First-principles data

Q: What does PBEsol on rescaled r2SCAN geometries give for S at a vacancy trap on the C sublattice of Mo<sub>2</sub>C (dimolybdenum carbide) in Pbcn (S next to 6 Mo) (remark: not checked against measurements; the lowest interstitial has a host atom off its site, which may take a high barrier to reach; in the undisturbed crystal it would dissolve less, bind to vacancies more strongly and perhaps move faster)?
A: The binding energy E<sub>b</sub> between the vacancy and the S interstitial (zero-point vibrations omitted, positive if binding is favourable) is 2.04 eV and the S–vacancy binding energy (relative to interstitial S, positive for attraction, with r2SCAN ZPE correction) is 2.03 eV.

Q: What does r²SCAN give for S at a vacancy trap on the N sublattice of TaN (tantalum nitride) in P-6m2 (S next to 6 Ta and 8 N) (remark: not checked against measurements; the small cell strains the interstitial, raising its energy)?
A: The binding energy E<sub>b</sub> between the vacancy and the S interstitial (zero-point vibrations omitted, positive if binding is favourable) is 8.95 eV and the interstitial S–vacancy binding energy including zero-point energy (positive = attractive) is 8.95 eV.

Task: estimate the RPBE on rescaled r2SCAN geometries result for S at a vacancy trap on the Ti sublattice of TiAl<sub>3</sub> (titanium trialuminide) in I4/mmm (S next to 3 Ti and 9 Al, one Al atom moved from its own site to a site of Ti) (remark: not checked against measurements).
Answer: binding energy E<sub>b</sub> between the vacancy and the S interstitial (zero-point vibrations omitted, positive if binding is favourable) 2.36 eV and S–vacancy binding energy (relative to interstitial S, positive for attraction, with r2SCAN ZPE correction) 2.39 eV

Task: estimate the r²SCAN result for S at a vacancy trap on the Ni sublattice of Ni<sub>2</sub>Si (dinickel silicide) in Pnma (the lowest of the inequivalent Ni sites, S next to 8 Ni, one Si atom moved from its own site to a site of Ni) (remark: not checked against measurements; the small cell strains the interstitial, raising its energy; includes the vacancy's move to another kind of site).
Answer: binding energy E<sub>b</sub> between the vacancy and the S interstitial (zero-point vibrations omitted, positive if binding is favourable) 2.40 eV and interstitial S–vacancy binding energy including zero-point energy (positive = attractive) 2.41 eV